Calculated properties

a free-standing rutile (P42/mnm) TiO2(100) slab with 6 cation layers (2×2 cell, with 3 NH3 taken up on each face per 54 Å² cell) was studied in one-shot HSE06 on r²SCAN+rVV10 orbitals and geometries (remark: not checked against measurements; these methods wrongly put other TiO2 phases below rutile), where its energy relative to bulk rutile (P42/mnm) and isolated NH3 at 0 K equals 16.6 meV per cation.